Calculated properties

FrCuInF6 (Imma) by r2SCAN => magnetic moment 0.00 μB per atom